| crystal | space group | system | theory | remark | result | experiment |
|---|---|---|---|---|---|---|
| Sn2GeSTe2 (11-20) surface | P3m1, trigonal | t_film = 8.4 Å | PBEsol | - | VBM depth below vacuum 4.64 eV | - |
| hexagonal La2O3 | P-3m1 | - | HSE06 | - | calculated bandgap energy 5.28 eV | band gap = 6.0 eV (indirect, approximate) |
| 3R-molybdenum diselenide | - | two-dimensional crystal, 2-layer slab | HSE06 | doubtful: the step to a band edge, which was taken from another method's bands, may not hold here | calculated E_g (direct) 2.051 eV | bulk MoSe2 (P63/mmc): smallest direct gap = 1.55 eV (single crystal, 300 K, A exciton transition energy, exciton binding not added, piezoreflectance) |
| Ti2SeS3 | - | sheet | SevenNet-0 (machine-learned potential) | doubtful: the cell and its end members may not have kept one structure | alloy formation energy referenced to the corresponding TiS2 and TiSe2 sheets -7.567 meV/atom | - |